Crystal & Symmetry & System & Theory & Remark & Result \\
\hline
cubic GaP & - & substitutional boron impurity at the phosphorus site, charge state -2 & GGA-PBEsol & - & B-Ga bond length (4 nearest Ga atoms) 2.07 Å; B–Ga bond-stretching force constant (4 nearest Ga neighbours) 8.3 eV/Å² \\
zinc-blende GaAs & #216 & boron interstitial, charge state +1 & GGA-PBEsol & from a small supercell, whose images affect the defect strongly & d(B–Ga) to the closest Ga atom 1.99 Å; k$_{stretch}$(B–Ga) for the nearest Ga 12.7 eV/Å²; B-As bond length (3 nearest As atoms) 2.12 Å; B–As bond-stretching force constant (3 nearest As neighbours) 6.0 eV/Å² \\